Computed values

With RPBE ΔSCF on r2SCAN+rVV10 geometries, we obtain for a W atom (in Cl3W; bonded to 3 Cl, and to 4 Ru of the surface) of the adsorbed product of the step WCl4* → WCl3* + Cl* (earlier: WCl5 dissociates at its bond to Cl) on adsorbate-free Ru(0001) (adsorbed at an areal density of 0.99/nm²) (remark: not checked against measurements; the product may have lower forms; less sure for a transition metal in a compound) a ΔE<sub>B</sub>(W 4f7/2) relative to W bound to 6 F in WF<sub>6</sub>(g), with the adsorbate-free work function φ added to the Fermi-referenced E<sub>B</sub> of -8.36 eV.